Calculated properties

r2SCAN+rVV10 run on Sb3TeSe2 (P-3m1) finished: bulk modulus = 34 GPa
r2SCAN+rVV10 run on IST (Immm) finished: bulk modulus = 54 GPa